Simulation summary

Task: estimate the N12 result for TaPt₂Ni (#119).
Answer: formation energy -0.60 eV/atom

Q: What does HSE give for Zr₄GeSi (#97) ((100) plane strained biaxially by -1.5%)?
A: The volume is 19.2 Å³/atom.

Q: What does r²SCAN give for TaMn4Os (F-43m)?
A: The formation energy is 0.13 eV/atom.

Q: What does HSE give for InAl₃P₂Sb₂ (#35)?
A: The computed smallest direct gap is 1.119 eV.